Computed values

- monoclinic ZrO2 in P21/c, Se on O's site, charge +1, spin 1/2, on the O site with 3 Zr at a mean 2.09 Å, about C1 symmetry, nucleus: O with 3 Zr at 2.09 to 2.18 Å, 3.04 Å from the atom with the most spin: HSE06 (remark: this charge is never the stable one) Np↑ − Np↓ in the atom's PAW sphere 0.018 electrons
- alpha-Al2O3 in R-3c, Y on Al's site next to interstitial O, charge -1, spin 1/2, about C1 symmetry, nucleus: O with 3 Al at 1.84 to 2.00 Å and 1 O at 1.86 Å, with the most spin: HSE06 (remark: this charge is never the stable one) Np↑ − Np↓ in the atom's PAW sphere 0.453 electrons
- 2H-aluminium nitride, Ga replacing Al paired with O replacing N, charge 0, spin 1/2, about Cs symmetry, nucleus: N with 3 Al at 1.86 to 1.88 Å and 1 Ga at 1.97 Å, 1.97 Å from the atom with the most spin: HSE06 (remark: this charge is never the stable one) Np↑ − Np↓ in the atom's PAW sphere 0.056 electrons